First-principles data

Formula	Space group	Functional	Remark	Enthalpy of mixing ΔH_mix from the P21/m end members PdTeI2 and PdTeBr2 [meV per atom]
Pd2Te2I3Br	Pm	GGA-PBEsol	doubtful: it includes the strain energy of another functional's geometry	10.10